Computed values

the aqueous cleavage of the Si-O bond of Si(OH)3-OH by OH⁻, 2 further explicit waters, etchant at 1 mol/L, associative path | r²SCAN-D4/SMD//B3LYP-D4 (remark: this method missed its lab check) | Gibbs energy barrier at 25 °C (largest rise from the reactants or any minimum reached first): 48.0 kJ/mol | log10 of the Eyring rate per bond in s⁻¹ (25 °C, 1 mol/L of etchant): 4.4
the aqueous oxidation of the Si-Ge bond of SiH3-GeH3 (a cluster model of SiGe) by H2O2 with F⁻, 3 further explicit waters, etchant at 1 mol/L, its parts already together, multistep oxidation | ωB97M-V/SMD//B3LYP-D4 (remark: this method missed its lab check; ωB97M-V's barriers for Ge and SiGe are far above those from measured etch rates) | Gibbs energy barrier at 25 °C (largest rise from the reactants or any minimum reached first): 103.0 kJ/mol | log10 of the Eyring rate per bond in s⁻¹ (25 °C, 1 mol/L of preassociated etchant): -5.3
aqueous-phase scission of the indium–oxygen bond in InCl2(H2O)-OIn(OH)2(H2O) (a molecular model for In2O3) by the F⁻ ion, alternative path (not the lowest found) with the incoming ligand adding to the metal first, 3 extra explicit waters, 1 M etchant | ωB97M-V/SMD//B3LYP-D4 (remark: this method missed its lab check; the metal has fewer neighbors than in many solids, so may react far more easily than its film; the metal may hold too few waters; ωB97M-V's barriers on metals are below measured ones; forms with a further bridge, which can be much lower, were left out) | Gibbs energy barrier at 25 °C (largest rise from the reactants or any minimum reached first): 56.0 kJ/mol
etch reaction in which H3PO4 in water breaks the Zn-O bond of Zn(OH)(H2O)2-OSn(OH)3 (a cluster mimicking IGZO, ITO or another oxide of In, Ga, Zn or Sn), 3 added explicit waters, c(etchant) = 1 mol/L, via initial addition of the new group to the metal | r²SCAN-D4/SMD//B3LYP-D4 (remark: this method missed its lab check; the metal has fewer neighbors than in many solids, so may react far more easily than its film; the metal may hold too few waters; ωB97M-V's barriers on metals are below measured ones; forms with a further bridge, which can be much lower, were left out) | Gibbs energy barrier at 25 °C (largest rise from the reactants or any minimum reached first): 15.1 kJ/mol
aqueous-phase oxidation of Zn(OH)(H2O)2-SeH (a model cluster for ZnSe) with H2O2 at the Zn-Se bond, 3 extra explicit H2O, [etchant] = 1 M, multistep oxidation, not the lowest path found | PBE0-D3(BJ)/SMD//B3LYP-D4 (remark: this method missed its lab check; rough, as a constrained structure stands in for a saddle; the metal has fewer neighbors than in many solids, so may react far more easily than its film; the metal may hold too few waters; ωB97M-V's barriers on metals are below measured ones) | Gibbs energy barrier at 25 °C (largest rise from the reactants or any minimum reached first): 96.3 kJ/mol
aqueous oxidation of the Si-Si bond of SiF3-SiH2BH3⁻ (a cluster model of boron-doped silicon) by H2O2, multistep oxidation in 1 M etchant with 3 extra explicit solvent waters | PBE0-D3(BJ)/SMD//B3LYP-D4 (remark: this method missed its lab check) | Gibbs energy barrier at 25 °C (largest rise from the reactants or any minimum reached first): 74.1 kJ/mol | log10 of the Eyring rate per bond in s⁻¹ (25 °C, 1 mol/L of etchant): -0.2
B(OH)2-OSi(OH)3 + HF reaction in water (B–O cleavage, borosilicate glass cluster model), explicit solvation +1 H₂O, etchant 1 mol·L⁻¹, associative alternative to the lowest path located | LC-ωPBE-D3(BJ)/SMD//B3LYP-D4 (remark: this method missed its lab check) | Gibbs energy barrier at 25 °C (largest rise from the reactants or any minimum reached first): 73.5 kJ/mol
the aqueous cleavage of the Si-H bond of SiH2(OH)-H by HF2⁻, 3 further explicit waters, etchant at 1 mol/L, associative path | ωB97M-V/SMD//B3LYP-D4 (remark: this method missed its lab check) | Gibbs energy barrier at 25 °C (largest rise from the reactants or any minimum reached first): 54.6 kJ/mol | log10 of the Eyring rate per bond in s⁻¹ (25 °C, 1 mol/L of etchant): 3.2 | log10 of the second-order Eyring rate constant per bond in L mol⁻¹ s⁻¹ (25 °C, dilute limit): 3.2
aqueous Si-Ge scission with the HF/H3O⁺ pair as the etchant (SiH2(OH)-GeH3 cluster for SiGe), 3 more waters included explicitly, 1 mol dm⁻³ etchant with its components already associated, proceeds associatively | PBE0-D3(BJ)/SMD//B3LYP-D4 (remark: this method missed its lab check; ωB97M-V's barriers for Ge and SiGe are far above those from measured etch rates) | Gibbs energy barrier at 25 °C (largest rise from the reactants or any minimum reached first): 89.6 kJ/mol | log10 of the Eyring rate per bond in s⁻¹ (25 °C, 1 mol/L of preassociated etchant): -2.9
aqueous oxidation of the Ge-Ge bond of GeH3-GeH3 (a cluster model of germanium) by H2SO5, +3 explicit H2O, [preassociated etchant] = 1 M, one-step oxidation | PBE0-D3(BJ)/SMD//B3LYP-D4 (remark: this method missed its lab check; B3LYP-D4 and ωB97M-V disagree, so the saddle may be misplaced; ωB97M-V's barriers for Ge and SiGe are far above those from measured etch rates) | Gibbs energy barrier at 25 °C (largest rise from the reactants or any minimum reached first): 123.3 kJ/mol | log10 of the Eyring rate per bond in s⁻¹ (25 °C, 1 mol/L of preassociated etchant): -8.8
Si-O bond scission in Si(CH3)(OH)2-OSi(OH)3 (low-k OSG cluster model) by aqueous HF in the presence of H3PO4, 3 more waters included explicitly, 1 mol dm⁻³ etchant with its components already associated, proceeds associatively | r²SCAN-D4/SMD//B3LYP-D4 (remark: this method missed its lab check) | Gibbs energy barrier at 25 °C (largest rise from the reactants or any minimum reached first): 53.0 kJ/mol | log10 of the Eyring rate per bond in s⁻¹ (25 °C, 1 mol/L of preassociated etchant): 3.5
aqueous oxidation of the Si-Si bond of SiH(OH)2-SiH3 (a silicon cluster model) by H2O2 with F⁻, microsolvated by 3 additional waters, 1 M etchant with its components preassociated, oxidation via a stepwise route | ωB97M-V/SMD//B3LYP-D4 (remark: this method missed its lab check) | Gibbs energy barrier at 25 °C (largest rise from the reactants or any minimum reached first): 63.0 kJ/mol | log10 of the Eyring rate per bond in s⁻¹ (25 °C, 1 mol/L of preassociated etchant): 1.8
the aqueous cleavage of the W-N bond of WO2(OH)-NHWO2OH (a cluster model of the oxidised surface of a nitride of W) by water, 3 further explicit waters, in pure water, hydrolysis | ωB97M-V/C-PCM//B3LYP-D4 (remark: this method missed its lab check; the metal has fewer neighbors than in many solids, so may react far more easily than its film; the metal may hold too few waters; ωB97M-V's barriers on metals are below measured ones; forms with a further bridge, which can be much lower, were left out) | Gibbs energy barrier at 25 °C (largest rise from the reactants or any minimum reached first): 32.9 kJ/mol | log10 of the Eyring rate per bond in s⁻¹ (25 °C, in pure water): 7.0
HCl-mediated Ga–O bond scission in the Ga2O3 model cluster GaCl2(H2O)-OGa(OH)2(H2O) in water, 3 additional explicit water molecules, 1 M preassociated etchant, incoming ligand binds to the metal first | ωB97M-V/C-PCM//B3LYP-D4 (remark: this method missed its lab check; the metal has fewer neighbors than in many solids, so may react far more easily than its film; the metal may hold too few waters; ωB97M-V's barriers on metals are below measured ones; forms with a further bridge, which can be much lower, were left out) | Gibbs energy barrier at 25 °C (largest rise from the reactants or any minimum reached first): 35.6 kJ/mol | log10 of the Eyring rate per bond in s⁻¹ (25 °C, 1 mol/L of preassociated etchant): 6.5
the aqueous oxidation of the Si-Si bond of SiH(OSiH3)(SiH3)-SiH3 (a cluster model of silicon's native oxide) by H2SO5, 3 further explicit waters, etchant at 1 mol/L, its parts already together, an alternative to the lowest path found, one-step oxidation | r²SCAN-D4/SMD//B3LYP-D4 (remark: this method missed its lab check) | Gibbs energy barrier at 25 °C (largest rise from the reactants or any minimum reached first): 70.2 kJ/mol
the aqueous cleavage of the Si-N bond of Si(NHSiH3)2(OH)-NHSiH3 (a cluster model of silicon nitride) by H3PO4 with H3O⁺, 3 further explicit waters, etchant at 1 mol/L, its parts already together, an alternative to the lowest path found, associative path | PBE0-D3(BJ)/SMD//B3LYP-D4 (remark: this method missed its lab check; ωB97M-V's Si-N barriers are far below those from measured etch rates) | Gibbs energy barrier at 25 °C (largest rise from the reactants or any minimum reached first): 49.1 kJ/mol
HBr-mediated Ga–Sb bond scission in the GaSb model cluster Ga(OH)2(H2O)-SbH2 in water, 3 additional explicit water molecules, 1 M preassociated etchant, incoming ligand binds to the metal first | LC-ωPBE-D3(BJ)/SMD//B3LYP-D4 (remark: this method missed its lab check; the metal has fewer neighbors than in many solids, so may react far more easily than its film; the metal may hold too few waters; ωB97M-V's barriers on metals are below measured ones) | Gibbs energy barrier at 25 °C (largest rise from the reactants or any minimum reached first): 93.4 kJ/mol | log10 of the Eyring rate per bond in s⁻¹ (25 °C, 1 mol/L of preassociated etchant): -3.6
the aqueous oxidation of the Si-H bond of Si(SiH3)3-H (a cluster model of silicon) by HO2⁻, 4 further explicit waters, etchant at 1 mol/L, an alternative to the lowest path found, one-step oxidation | ωB97M-V/C-PCM//B3LYP-D4 (remark: this method missed its lab check; probably too high, as this functional overestimates saddles with a long O-O bond) | Gibbs energy barrier at 25 °C (largest rise from the reactants or any minimum reached first): 94.4 kJ/mol
the aqueous cleavage of the B-O bond of B(OH)2-OSi(OH)3 (a cluster model of borosilicate glass) by acid hydrolysis with H3O⁺, 2 further explicit waters, etchant at 1 mol/L, associative path | ωB97M-V/SMD//B3LYP-D4 (remark: this method missed its lab check; probably too high, as the hydronium must stay beside the bond) | Gibbs energy barrier at 25 °C (largest rise from the reactants or any minimum reached first): 65.6 kJ/mol | log10 of the Eyring rate per bond in s⁻¹ (25 °C, 1 mol/L of etchant): 1.3 | log10 of the second-order Eyring rate constant per bond in L mol⁻¹ s⁻¹ (25 °C, dilute limit): 1.3
Si–H bond cleavage in SiH(OH)2-H by HF in aqueous solution, 3 additional explicit water molecules, 1 M etchant, associative pathway, not the lowest path found | LC-ωPBE-D3(BJ)/SMD//B3LYP-D4 (remark: this method missed its lab check; a structure keeps a stray imaginary mode) | Gibbs energy barrier at 25 °C (largest rise from the reactants or any minimum reached first): 74.6 kJ/mol
aqueous-phase hydrolysis of the Al-As linkage by water in the Al(OH)2(H2O)-AsH2 cluster representing AlAs, 3 further explicit waters, in pure water, an alternative to the lowest path found, hydrolysis | r²SCAN-D4/SMD//B3LYP-D4 (remark: this method missed its lab check; the metal has fewer neighbors than in many solids, so may react far more easily than its film; the metal may hold too few waters; ωB97M-V's barriers on metals are below measured ones) | Gibbs energy barrier at 25 °C (largest rise from the reactants or any minimum reached first): 41.4 kJ/mol
Si–C bond cleavage in the low-k organosilicate cluster model Si(OH)F2–CH3 by two HF molecules in aqueous solution, 3 more waters included explicitly, 1 mol dm⁻³ etchant with its components already associated, proceeds associatively | LC-ωPBE-D3(BJ)/SMD//B3LYP-D4 (remark: this method missed its lab check; B3LYP-D4 and ωB97M-V disagree, so the saddle may be misplaced) | Gibbs energy barrier at 25 °C (largest rise from the reactants or any minimum reached first): 149.3 kJ/mol | log10 of the Eyring rate per bond in s⁻¹ (25 °C, 1 mol/L of preassociated etchant): -13.4
the aqueous cleavage of the Si-N bond of Si(OH)3-NH2 (a cluster model of silicon nitride) by water (helped by H2PO4⁻), 3 further explicit waters, etchant at 1 mol/L, an alternative to the lowest path found, associative path | r²SCAN-D4/SMD//B3LYP-D4 (remark: this method missed its lab check; ωB97M-V's Si-N barriers are far below those from measured etch rates) | Gibbs energy barrier at 25 °C (largest rise from the reactants or any minimum reached first): 21.1 kJ/mol
aqueous cleavage of the Si-O bond of Si(CH3)2-O in the ring Si(CH3)2O(SiH2O) (a cluster model of a low-k organosilicate) by water (helped by H3PO4), 3 additional explicit water molecules, 1 M etchant, associative mechanism | PBE0-D3(BJ)/SMD//B3LYP-D4 (remark: this method missed its lab check) | Gibbs energy barrier at 25 °C (largest rise from the reactants or any minimum reached first): 44.1 kJ/mol | log10 of the Eyring rate per bond in s⁻¹ (25 °C, 1 mol/L of etchant): 5.1